Computed values

* V_O+NH near the interface of amorphous HfO2 on amorphous Al2O3, in the amorphous Al2O3, 0.1 Å away from interface 1: HISS (remark: one site in one model; shallow levels aren't counted; the passivant doesn't stay bonded at the defect; includes a wider rearrangement of the stack; a more oxidized form may be more stable; its depth differs with its charge) preferred charge state for a Fermi level at the valence band top of amorphous HfO2 6 e, stable defect charge for the Fermi level at the bottom of the conduction band of amorphous HfO2 -2 e